compound; system; method; remark; segregation energy from its most stable form, which pushes one Co off its site into an interstice, in bulk CoSi2 (negative if bound) (most stable site) [eV]
B interstitial at the Σ5 (310)/[001] symmetric tilt GB in CoSi2 (fluorite structure); one segregated atom for every 0.89 nm² of boundary; RPBE; "not checked against measurements; it's nearly two separate defects in one place"; -1.03